r2SCAN meta-GGA run on Ag5Au6Sb in Immm finished: nearest-neighbour Ag–Au distance = 2.85 angstrom, nearest-neighbour Au–Sb distance = 2.97 angstrom
r2SCAN meta-GGA run on Cs4AmO5 in I4 finished: net magnetic moment μ = 0.00 μB/atom
r2SCAN meta-GGA run on Sc4Ti2Si3C3 in C2/c finished: nearest-neighbour Ti–C distance = 2.09 angstrom, nearest-neighbour Sc–C distance = 2.29 angstrom, shortest Si–Si bond length = 2.49 angstrom
r2SCAN meta-GGA run on Mn2TiS4 in Imma finished: 3d-projected electron count per Mn site in the occupied bands = 5.3, manganese 3d band centre (filled states only, Fermi level at zero) = -3.06 eV, 3d-projected electron count per Ti site in the occupied bands = 2.5, titanium 3d band centre (filled states only, Fermi level at zero) = -3.45 eV, 3p-projected electron count per S site in the occupied bands = 4.9, sulfur 3p band centre (filled states only, Fermi level at zero) = -3.55 eV